Computed values

When Ba$_3$GaO$_5$ [I4/mcm, #140] is calculated with PBEsol, the density of states within about 0.4 eV of the Fermi level is 1.020 states/eV per atom.
When Fe substituting for Ni (11-fold site) in Ni6HfGe4 [P-6m2] (1 in 18) is calculated with HSE12s, the density of states within about 0.4 eV of the Fermi level is 0.336 states/eV per atom.
When ThBi [Imma, #74] is calculated with r2SCAN, the density of states within about 0.4 eV of the Fermi level is 0.927 states/eV per atom.
We ran PBEsol on a neutral germanium monovacancy (VGe) (site 3 of 8) in ordered Sn$_{0.2}$Ge$_{0.8}$ [Cm, #8] (30-atom supercell) (remark: doubtful: a label or description may not fit the structure that was computed) and found that its density of states within about 0.4 eV of the Fermi level is 0.240 states/eV per atom.